DFT results

Experimentally, AlP (F-43m) has a band gap of 2.43 eV.
Task: estimate the RPBE result for zinc-blende aluminum phosphide.
Answer: calculated widest gap near the Fermi level 1.746 eV and calculated gap between filled and empty levels 1.746 eV

Q: What does PBE give for MgZn₄Te₅ (space group R3m)?
A: The energy of formation is -0.5 eV/atom.

Task: estimate the SevenNet-l3i5 (machine-learned potential) result for the (010) face of Ta₂O₅ (tantalum pentoxide) (space group Cmmm) (6.5 Å thick film).
Answer: surface energy 0.7 J/m2

Task: estimate the r²SCAN result for the (112̄0) face of CdZnTe₂ (space group P3m1) (8.8 Å thick film).
Answer: ionization energy 5.6 eV

Q: What does PBEsol give for In substituting for Sn (site 2 of 2) in PbSn2C3 (space group P3m1) (1 in 8)?
A: The substitution energy is 1.0 eV.

Task: estimate the PBE+D3(BJ) result for the neutral point defect V_Rb (4-fold site) in Rb₂SnO₂ (space group P2₁2₁2₁) (relative to the pure elements, supercell of 40 atoms) (remark: doubtful: it includes the strain energy of another functional's geometry).
Answer: defect formation energy 2.6 eV

Q: What does r²SCAN give for a neutral Al-on-Sc antisite (site 2 of 2) in Sc2InAlN4 (space group P2/m) (32-atom cell)?
A: The mean outward shift of the defect site's first shell of neighbours is -0.088 Å and the largest shift of a host atom is 0.101 Å.

Q: What does LDA give for the (110) surface of CuCoAl2 (space group P4/mmm) (8.0 Å film)?
A: The work function is 4.9 eV.

Task: estimate the PET-OMat-S (machine-learned potential) result for Ta₄Cu₃PtAl₈ (space group Immm).
Answer: energy of formation -0.1 eV/atom

Task: estimate the PBEsol result for NaLiN₂O₆ (space group R3̄) (remark: doubtful: it includes the strain energy of another functional's geometry).
Answer: energy of mixing from NaNO3 and LiNO3 in the R-3c structure 1.081 meV/atom

Q: What does PBE0@PBE give for the (001) face of MgTa₂O₆ (magnesium tantalate) (space group P4₂/mnm) (13.8 Å thick film)?
A: The electron affinity is 3.7 eV.

Q: What does PBE+D3(BJ) give for a sheet of Sn2S3Se (space group C2/m) (1 layer)?
A: The ionization energy is 6.2 eV.

Q: What does r²SCAN give for Sc₂In₂Al₃N₇ (space group R3m)?
A: The energy of formation is -1.1 eV/atom.

Q: What does LDA give for the neutral point defect V_Hf (next to 1 S and 5 Se) in a sheet of HfSSe (27 atoms/cell)?
A: The height between the outermost atoms is 3.275 Å, the mean outward shift of the defect site's first shell of neighbours is -0.347 Å and the largest shift of a host atom is 2.101 Å.

Q: What does r²SCAN give for the point defect Se_P (site 1 of 2) in Ga₃PSb₂ (space group P3m1) (substituted fraction x = 1/6) (remark: doubtful: it includes the strain energy of another functional's geometry)?
A: The substitution energy is -0.1 eV.

Q: What does PBE give for the point defect Mo_W in hexagonal tungsten mononitride (space group P6̄m2) (substituted fraction x = 1/18)?
A: The lattice constant a is 2.871 Å, the lattice constant c is 2.899 Å, the mean distance from the doped site to its 6 nearest neighbours is 2.238 Å and the change in volume per atom is -0.028 %.